Simulation summary

When Be2Te3Zn in Cc, No. 9 is calculated with r2SCAN, the elastic constant C44 is 31.8 GPa, the elastic constant C55 is 31.4 GPa, the elastic constant C66 is 38.3 GPa, the elastic constant C15 is 9.5 GPa, the elastic constant C25 is -9.2 GPa and the elastic constant C35 is 0.5 GPa.